Computed values

compound & case & theory & remark & result \\
\hline
clean (110) surface of RuAl & surface Ru atom (bonded to 6 Al and 4 Ru, and to 2 C of the adsorbate; 0.2 Å above the adsorbate-free surface's top heavy atom) beside intact adsorbed tricarbonyl(1,3-cyclohexadiene)ruthenium, surface coverage 1.00 nm⁻² & r2SCAN ΔSCF on r2SCAN+rVV10 geometries & its lab check passed, but had no case like this; its calibration, in a metal, may not carry over & Ru 3d5/2 BE (vs. E$_F$, one-point calibration to experiment) 279.25 eV \\
bare, unpassivated (-111) surface of the monoclinic polymorph of ZrO$_2$ & Ru atom (bonded to 10 C) of intact adsorbed Ru(EtCp)2, surface coverage 0.75 nm⁻² & HSE06 ΔSCF on r2SCAN+rVV10 geometries & its lab check passed, but had no case like this; its calibration, in a metal, may not carry over; less sure for a transition metal in a compound & ruthenium 3d5/2 ionisation energy referred to the adsorbate-free surface's vacuum level after calibration against a single measured line 285.60 eV \\